Computed values

Mg at the symmetric Σ9 (114)[1-10] tilt GB in Mo (bcc), 1.19 solute atoms per nm²
functional: DFT-r2SCAN
remark: this method missed its lab check
lowest segregation energy E_seg,min with respect to the most stable solute site in bulk Mo (negative if bound): -1.10 eV